Simulation summary

When Pmmn Ag3Sn(001) on Pna21 BeSiN2(100) is calculated with r2SCAN+rVV10 (remark: this method failed a lab check: work of separation), the ideal work of separation (W_sep) is 1.80 J/m2.
We ran r2SCAN+rVV10 on fcc Al(111) on top of CdSb-type ZnAs(001) (remark: this method failed a lab check: work of separation) and found that its ideal work of separation (W_sep) is 1.02 J/m2.
We ran r2SCAN+rVV10 on monoclinic HgCdO2(11-1) on top of cubic SrF2(110) and found that its ideal work of separation (W_sep) is 0.537 J/m2, its shortest interfacial contact distance is 2.48 Å and its interface dipole is 0.554 eV.
We ran r2SCAN+rVV10 on Fm-3m PrN(100) on Amm2 BaTiO3(100) and found that its ideal work of separation (W_sep) is 1.45 J/m2, its shortest interfacial contact distance is 1.87 Å and its interface dipole is -2.15 eV.
When fcc Cu(100) on top of cubic Ho2O3(110) is calculated with r2SCAN+rVV10 (remark: this method failed a lab check: work of separation), the ideal work of separation (W_sep) is 1.27 J/m2.
When Im-3m Ta(110) on Pm-3m PrMg(110) is calculated with r2SCAN+rVV10, the ideal work of separation (W_sep) is 2.71 J/m2, the shortest interfacial contact distance is 2.90 Å and the contact potential difference Φ(Ta) − Φ(PrMg) is 1.42 eV.
We ran r2SCAN+rVV10 on Cr(110) on Ti-ended Ti2AlC(0001) (211 MAX structure) and found that its separation work is 4.32 J/m2, its work of adhesion (capped at twice the metal surface energy) is 4.32 J/m2 and its interfacial separation is 2.42 Å.
We ran r2SCAN+rVV10 on Ni(001)/LaScO3(100) (remark: this method failed a lab check: a work of adhesion's change between two substrates) and found that its separation work is 1.78 J/m2, its work of adhesion (capped at twice the metal surface energy) is 1.78 J/m2 and its contact angle θ is 113 deg.